Calculated properties

Formula  Case  Theory  Remark  Result
gas-phase reaction Sn(OEt)4 + H2O → Sn(OH)(OEt)3 + EtOH  -  ωB97M(2)//PBE0-D3(BJ)  not checked against measurements; the saddle lies below the separated products; the reactants first form a complex; the barrier from the reactants' complex may be much higher  one-step barrier height in enthalpy at 298 K with respect to the free reactants -10.3 kJ mol⁻¹
the gas-phase reaction Si(OiPr)4 → Si(OH)(OiPr)3 + propene  -  ωB97M(2)//PBE0-D3(BJ)  not checked against measurements  one-step activation enthalpy at 298 K 251.8 kJ mol⁻¹
the gas-phase reaction HfI4 + Si(NH2)(OSiH3)3 → Hf(NH2)I3 + SiI(OSiH3)3  second reactant: a molecular model of an amino group on oxide; surface modeled: silicon oxynitride  PW6B95-D3(BJ)//ωB97X-D3(BJ)  not checked against measurements; the saddle lies below the separated products; another of the model's groups binds in the highest saddle, which may lie too low  ΔH‡(298 K) relative to separated reactants on the singlet surface 1.1 kJ mol⁻¹
gas-phase silylation Ni(CH2CHCH2)Cp + SiH4 → Ni(SiH3)Cp + CH3CHCH2  -  PW6B95-D3(BJ)//ωB97X-D3(BJ)  not checked against measurements; part of the path wasn't followed, so the barrier may be higher  ΔH‡(298 K) relative to separated reactants on the singlet surface 84.8 kJ mol⁻¹
gas-phase reaction GaCl2(NiPr2) → GaCl2(NHiPr) + propene  -  PBE0-D3(BJ)  not checked against measurements  one-step activation enthalpy at 298 K 279.5 kJ mol⁻¹; ΔS‡ (298 K, 1 bar), one step 8 J/(mol K)
gas-phase reaction InEt → InH + C2H4  -  CCSD(T)//PBE0-D3(BJ)  not checked against measurements  one-step activation enthalpy at 298 K 103.7 kJ mol⁻¹
gas-phase reaction Hf(nPr)4 → HfH(nPr)3 + propene  -  r²SCAN-D4//PBE0-D3(BJ)  not checked against measurements; the saddle lies below the separated products  one-step activation enthalpy at 298 K 107.7 kJ mol⁻¹
gas-phase reaction SiH2I2 → SiHI + HI  -  ωB97M-V//PBE0-D3(BJ)  this method missed its lab check on main-group barriers; the saddle lies below the separated products  ΔH‡(298 K), single step 238.7 kJ mol⁻¹
gas-phase reaction HCl + SiH3OSiOSiH3 → SiHCl(OSiH3)2  second reactant: a molecular model of a twofold Si, which is a silylene; surface modeled: silica  CCSD(T)//ωB97X-D3(BJ)  not checked against measurements  ΔH‡(298 K) relative to separated reactants on the singlet surface 50.8 kJ mol⁻¹
the gas-phase reaction Al(CH3CH(CH3)O)(CH3)2 + cyclo[NHSiH2NHSiH2] → Al(NHSiH2NHSiH2CH3)(CH3CH(CH3)O)(CH3)  second reactant: a molecular model of a silazane ring of two Si; surface modeled: silicon nitride  PBE0-D3(BJ)//ωB97X-D3(BJ)  not checked against measurements; a structure keeps a stray imaginary mode  ΔH‡(298 K) relative to separated reactants on the singlet surface -36.7 kJ mol⁻¹
gas-phase reaction ZnEt2 + HF → ZnEtF + C2H6  -  CCSD(T)//PBE0-D3(BJ)  not checked against measurements; the barrier from the reactants' complex may be much higher  one-step barrier height in enthalpy at 298 K with respect to the free reactants 34.9 kJ mol⁻¹
gas-phase reaction ZnF2 + NH3 → ZnF(NH2) + HF  -  CCSD(T)//PBE0-D3(BJ)  not checked against measurements; the saddle lies below the separated products; the reactants first form a complex; the barrier from the reactants' complex may be much higher  one-step barrier height in enthalpy at 298 K with respect to the free reactants -17.1 kJ mol⁻¹
gas-phase reaction SiH3(NHEt) → SiH3(NH2) + C2H4  -  r²SCAN-D4//PBE0-D3(BJ)  not checked against measurements  one-step activation enthalpy at 298 K 282.6 kJ mol⁻¹
gas-phase reaction GaMe2(NEt2) → GaHMe2 + EtN=CHMe  -  ωB97M-V//PBE0-D3(BJ)  not checked against measurements  one-step activation enthalpy at 298 K 147.6 kJ mol⁻¹; one-step free-energy barrier, ΔG‡, at T = 298 K and p = 1 bar 151 kJ mol⁻¹; one-step free-energy barrier, ΔG‡, at T = 500 K and p = 1 bar 151 kJ mol⁻¹; one-step free-energy barrier, ΔG‡, at T = 700 K and p = 1 bar 151 kJ mol⁻¹
gas-phase reaction V(NEt2)4 + NH3 → V(NH2)(NEt2)3 + HNEt2  -  r²SCAN-D4//PBE0-D3(BJ)  not checked against measurements; the barrier from the reactants' complex may be much higher  one-step barrier height in enthalpy at 298 K with respect to the free reactants 67.7 kJ mol⁻¹
the gas-phase ligand exchange SiHCl3 + Al(C2H5)3 → SiHCl2CH2CH3 + Al(C2H5)2Cl  -  ωB97M-V//ωB97X-D3(BJ)  not checked against measurements  ΔH‡(298 K) relative to separated reactants on the singlet surface 48.8 kJ mol⁻¹
gas-phase reaction SiMe(NMe2)3 + HF → SiF(NMe2)3 + CH4  -  PBE0-D3(BJ)  not checked against measurements; the barrier from the reactants' complex may be much higher  one-step barrier height in enthalpy at 298 K with respect to the free reactants 142.3 kJ mol⁻¹; ΔS^‡ of the elementary step at 298 K and 1 bar, vs. separated reactants -163 J/(mol K)
gas-phase reaction Al(dmap)I2 → Al(CH3)I2 + CH3N(CH3)CH2CHO  dmap: 1-dimethylamino-2-propoxide  r²SCAN+rVV10//PBE0-D3(BJ)  the same calculation in ωB97M-V missed its lab check on main-group barriers; the saddle lies below the separated products  ΔH‡(298 K), single step 265.7 kJ mol⁻¹
gas-phase addition of SiH4 to OsO4 to form OsO2(SiH3O)(OH)  -  r²SCAN-D4//ωB97X-D3(BJ)  not checked against measurements  ΔH‡(298 K) relative to separated reactants on the singlet surface 57.1 kJ mol⁻¹
gas-phase reaction SrCp2 + NH3 → SrCp(NH2) + CpH  -  CCSD(T)//ωB97M-V  not checked against measurements; the saddle lies below the separated products; the barrier from the reactants' complex may be much higher  one-step barrier height in enthalpy at 298 K with respect to the free reactants 90.0 kJ mol⁻¹
the gas-phase reaction TeH(NMe2) → Te + HNMe2  -  CCSD(T)//PBE0-D3(BJ)  not checked against measurements; the products need a change of spin  one-step activation enthalpy at 298 K 131.6 kJ mol⁻¹
gas-phase reaction TeH(NEt2) → Te + HNEt2  -  ωB97M(2)//PBE0-D3(BJ)  not checked against measurements; the products need a change of spin  one-step activation enthalpy at 298 K 131.7 kJ mol⁻¹
gas-phase reaction InCp + H2O → In(OH) + CpH  -  CCSD(T)//PBE0-D3(BJ)  not checked against measurements; the barrier from the reactants' complex may be much higher  one-step barrier height in enthalpy at 298 K with respect to the free reactants 73.5 kJ mol⁻¹
gas-phase reaction Al(acac)I2 → Al(CH3)I2 + CH3C(O)CHCO  acac: acetylacetonate  rev-vdW-DF2//PBE0-D3(BJ)  the same calculation in ωB97M-V missed its lab check on main-group barriers; the saddle lies below the separated products; a bond opens before this saddle, over an unknown barrier  ΔH‡(298 K), single step 257.1 kJ mol⁻¹